DFT results

Crystal & Symmetry & System & Theory & Strain perpendicular to the (0001) plane [%] \\
\hline
IrRuMoO6 & P3m1 & -0.5% isotropic strain within the (0001) plane & r²SCAN & 0.397 \\
ScAlN2 & R-3m & +3% biaxial strain in the (0001) plane & r²SCAN & -0.945 \\
Mg2Cd5STe6 & R3m & -1.2% biaxial strain in the (0001) plane & HSE06 & 0.950 \\
ordered In0.5Al0.5P & P3m1 & +1.5% isotropic strain within the (0001) plane & r²SCAN & -0.699 \\
TiF & R-3m & +1% isotropic strain within the (0001) plane & r²SCAN+D3(BJ) & -0.809 \\
In3GaS3Se3 & R3 & -3% biaxial strain in the (0001) plane & r²SCAN & 2.669 \\
Mg3N2 & P63/mmc & +3% isotropic strain within the (0001) plane & r²SCAN & -1.343 \\
GaIn5Se3S3 & P3m1 & +2.25% isotropic strain within the (0001) plane & r²SCAN+D3(BJ) & -1.730 \\
AlPdTi & P63/mmc & +2% isotropic strain within the (0001) plane & r²SCAN & -1.849 \\
ordered Sc0.75Al0.25N & R-3m & -1% isotropic strain within the (0001) plane & PBEsol & 0.417 \\
4H-SiC & - & -2.4% isotropic strain within the (0001) plane & r²SCAN & 0.435 \\
Lu4Ba3O9 & R32 & +1% isotropic strain within the (0001) plane & r²SCAN & -0.495 \\
AgScO2 & P63/mmc & +0.5% isotropic strain within the (0001) plane & PBEsol & -0.249 \\
Ge2Si2C & R3m & -1.2% isotropic strain within the (0001) plane & r²SCAN & 0.512 \\
GeSe2 & P63mc & -1.5% isotropic strain within the (0001) plane & r²SCAN+rVV10 & 1.171 \\
ordered GeSe0.5Te0.5 & R3m & +2% isotropic strain within the (0001) plane & rev-vdW-DF2 & -1.899 \\
ordered Cd0.5Hg0.5Se0.5Te0.5 & R3m & +3% isotropic strain within the (0001) plane & r²SCAN & -2.490 \\
In3Ga5P2As6 & R3m & +1.6% biaxial strain in the (0001) plane & r²SCAN & -0.755 \\
Sb2S2Se & R-3m & -2.25% biaxial strain in the (0001) plane & HSE06+D3 & 1.959 \\
Ga2O3 & R3m & -1.5% isotropic strain within the (0001) plane & r²SCAN & 0.932 \\
GeSc2Te4 & R-3m & +1% isotropic strain within the (0001) plane & r²SCAN+rVV10 & -0.673 \\
CsBrF2 & R-3m & -1.5% isotropic strain within the (0001) plane & r²SCAN & 1.047 \\
Pt3CuAl2 & P3m1 & +3.6% biaxial strain in the (0001) plane & r²SCAN & -2.862 \\
1T-MnSe2 & P-3m1 & +2.25% isotropic strain within the (0001) plane & r²SCAN+rVV10 & -2.922 \\
Sn2ZrS3Se3 & P3m1 & -1% isotropic strain within the (0001) plane & r²SCAN+D3(BJ) & 0.627 \\
ordered In0.6Ga0.4P0.8Sb0.2 & R3m & -0.8% isotropic strain within the (0001) plane & r²SCAN & 0.409 \\
Li4NCl & R-3m & -0.5% isotropic strain within the (0001) plane & PBEsol & 0.210 \\
MgCd2O3 & P-3m1 & -1.5% biaxial strain in the (0001) plane & r²SCAN & 1.179 \\
3R-WSe2 & R3m & -0.5% isotropic strain within the (0001) plane & rev-vdW-DF2 & 0.275 \\
ZrCuSn & P63mc & +1% biaxial strain in the (0001) plane & r²SCAN & -0.853 \\
Al2NP & R3m & -3.6% isotropic strain within the (0001) plane & r²SCAN+D3(BJ) & 1.717 \\
GaFe3Si2 & P6/mmm & +0.8% isotropic strain within the (0001) plane & r²SCAN & -0.354 \\